Crystal & Symmetry & Theory & Total magnetic moment per atom [Bohr magnetons per atom] \\
\hline
Ca2 F6 Ni1 & P4$_{2}$/mnm & r²SCAN+U & 0.22 \\